Calculated properties

We ran r²SCAN on wurtz-stannite Ag2CdGeS4 and found that its D_calc is 4.78 g cm⁻³, its E_hull (compound itself excluded from the hull) is -10 meV atom⁻¹ and its cohesive energy (E_coh) is 3.26 eV atom⁻¹. In the lab, it shows a density of 4.8334 g/cm³ (orthorhombic, Pmn2_1, X-ray density).

When CaBe2N2 in I4/mcm (no spin) is calculated with r²SCAN, the D_calc is 2.68 g cm⁻³ and the cohesive energy (E_coh) is 5.10 eV atom⁻¹.

When Li4Mg3O5 in R-3m is calculated with r²SCAN, the D_calc is 2.93 g cm⁻³, the E_hull (compound itself excluded from the hull) is 27 meV atom⁻¹ and the cohesive energy (E_coh) is 4.59 eV atom⁻¹.

We ran r²SCAN on CuAl3O6 in R3 and found that its D_calc is 4.57 g cm⁻³, its E_hull (compound itself excluded from the hull) is 35 meV atom⁻¹ and its cohesive energy (E_coh) is 5.77 eV atom⁻¹.